{"compound": "an isolated pair of neutral Os and Ir atoms", "system": "lowest electronic state found, the interaction energy over the bare nuclei's repulsion", "method": "scalar-relativistic r²SCAN", "remark": "not checked against measurements", "screening function χ at an internuclear separation of 0.45 Å": 0.0410, "screening function χ at an internuclear separation of 0.5 Å": 0.0319, "screening function χ at an internuclear separation of 0.6 Å": 0.0194, "screening function χ at an internuclear separation of 0.7 Å": 0.0124, "screening function χ at an internuclear separation of 0.8 Å": 0.00812, "screening function χ at an internuclear separation of 0.9 Å": 0.00535}